Computed values

r2SCAN+rVV10//rev-vdW-DF2 predicts that the reaction Cu(acac)2* → Cu(acac)* + acac* on Al-terminated θ-CuAl2(001) precovered with 1.6 CH3CH(CH2)CH3 per nm² (1.83 nm² cell, acac: acetylacetonate) (remark: the same calculation in rev-vdW-DF2 missed its lab check on clean surfaces' barriers; the surface itself rearranges; a bond is so stretched that an adsorbate may be little more than its pieces; the layer rearranges into a lower form than its reference; an adsorbed state may be short-lived; it may split as it lands; counts from the reactant's rearranged layer) has a forward activation barrier from the adsorbed reactant of 0.04 eV.